DFT results

When a Cu_Ge center in cristobalite-like germanium(IV) selenide (space group No. 122) is calculated with DD-RSH-CAM (remark: less sure for a partly filled d or f shell; this method missed its lab check), the trap level Et − Ev (2+/0) is 0.48 eV, the trap depth Ec − Et (2+/0) is 2.37 eV, the trap level Et − Ev (0/2-) is 1.31 eV and the trap depth Ec − Et (0/2-) is 1.54 eV.